When HfVSb in I4/mmm (+1% biaxial strain in the (110) plane, other dimensions held) is calculated with vdW-DF-cx, the electronic DOS in a window of about ±0.2 eV centered on the Fermi energy is 0.584 states/eV per atom. We ran PET-MAD-S 1.6 (machine-learned potential) on Au6InSn in Fmmm and found that its average volume per atom is 19.3 Å3/atom. When ZrSn<sub>2</sub>S<sub>4</sub>Se<sub>2</sub> in Cm is calculated with PET-OMat-S+D3(BJ) (machine-learned potential), the wavenumber of the lowest-lying optical phonon at the Brillouin zone centre (negative if imaginary) is 38.92 1/cm. When K<sub>2</sub>MgZrSe<sub>3</sub>S in P1 is calculated with r2SCAN, the heat of formation is -1.59 eV/atom. We ran PET-OMat-S (machine-learned potential) on In<sub>5</sub>AlAs<sub>4</sub>Sb<sub>2</sub> in Pmm2 (remark: without LO-TO splitting) and found that its top zone-centre optical mode is 303 1/cm. When ordered Ga<sub>0.2</sub>Al<sub>0.8</sub>N in I-4 (+1% strain applied along the [110] axis) is calculated with PBEsol+D3(BJ), the calculated minimum direct energy gap is 3.578 eV. We ran r2SCAN on Hf<sub>2</sub>Ni<sub>4</sub>ZnGa in P-3m1 (+1.6% strain applied along the [1-100] axis) and found that its mean transverse normal strain is -0.536 %. When Sc<sub>2</sub>AgZn in Pmma (ε<sub>biax</sub> = +1.5% in the (001) plane) is calculated with r2SCAN, the electronic DOS in a window of about ±0.2 eV centered on the Fermi energy is 0.739 states/eV per atom, the strain energy is 4.296 meV atom⁻¹ and the average of the two in-plane principal stresses (tension taken as positive) is 2.316 GPa.